Computed values

Formula, Symmetry, Theory, Result, experiment
CsInSn2S6, "P-31m, #162", DFT-PBE, mass density 3.54 g/cm³; formation energy ΔEcp relative to the most competing phases -36 meV atom⁻¹; atomisation energy per atom 3.43 eV per atom, CsInSn2S6 (trigonal): density = 3.681 g/cm³ (calculated from X-ray cell)
Sr2CoTiO6, "Fm-3m, #225", DFT (r2SCAN), mass density 5.63 g/cm³; atomisation energy per atom 5.71 eV per atom, -
VW4C4N, "Pmm2, #25", DFT (r2SCAN), mass density 13.97 g/cm³; formation energy ΔEcp relative to the most competing phases 46 meV atom⁻¹; atomisation energy per atom 7.55 eV per atom; Fermi-level density of states 0.14 per eV per atom, -
Ta2Os3Ir3, Cmmm, DFT-PBE, mass density 20.73 g/cm³; formation energy ΔEcp relative to the most competing phases -12 meV atom⁻¹; atomisation energy per atom 8.36 eV per atom; Fermi-level density of states 0.72 per eV per atom, -
YNi4Ga, "Cmmm, #65", DFT (r2SCAN), mass density 7.90 g/cm³; formation energy ΔEcp relative to the most competing phases -28 meV atom⁻¹; atomisation energy per atom 4.73 eV per atom; Fermi-level density of states 0.47 per eV per atom, -
strontium selenogallate (SrGa2Se4), "I-4, #82", rev-vdW-DF2, mass density 4.71 g/cm³, -
tetradymite-type Hf2PTe2, -, DFT (r2SCAN), mass density 8.32 g/cm³; formation energy ΔEcp relative to the most competing phases -1 meV atom⁻¹; atomisation energy per atom 5.30 eV per atom; Fermi-level density of states 0.29 per eV per atom, -
Li3Co2O5, P-1, r2SCAN+U, mass density 4.55 g/cm³; formation energy ΔEcp relative to the most competing phases 26 meV atom⁻¹, -
CoTeO4, "P2_1/c, #14", r2SCAN+U, mass density 6.18 g/cm³; formation energy ΔEcp relative to the most competing phases -78 meV atom⁻¹, -
WOsB, Pnma, DFT-PBE, mass density 17.69 g/cm³; atomisation energy per atom 7.90 eV per atom; Fermi-level density of states 0.44 per eV per atom, -
NiMnO(AsO4), "C2/c, #15", r2SCAN+U, mass density 4.71 g/cm³; formation energy ΔEcp relative to the most competing phases 24 meV atom⁻¹, -
BaAu2SiS4, "I222, #23", r2SCAN+rVV10, mass density 5.95 g/cm³; atomisation energy per atom 4.35 eV per atom, -
cesium arsenide (Cs3As), "R-3, #148", r2SCAN+rVV10, mass density 2.11 g/cm³; formation energy ΔEcp relative to the most competing phases 146 meV atom⁻¹; atomisation energy per atom 1.67 eV per atom; Fermi-level density of states 0.26 per eV per atom, -
PbIn2Se4, Cccm, r2SCAN+rVV10, mass density 6.28 g/cm³; formation energy ΔEcp relative to the most competing phases 15 meV atom⁻¹; atomisation energy per atom 3.41 eV per atom, -
Zintl phase sodium thallide, -, DFT (r2SCAN), mass density 7.19 g/cm³; formation energy ΔEcp relative to the most competing phases -18 meV atom⁻¹; atomisation energy per atom 1.75 eV per atom; Fermi-level density of states 0.26 per eV per atom, -
Y2OsTl, "P4/mmm, #123", DFT (r2SCAN), mass density 10.10 g/cm³; formation energy ΔEcp relative to the most competing phases 77 meV atom⁻¹; atomisation energy per atom 4.98 eV per atom; Fermi-level density of states 0.41 per eV per atom, -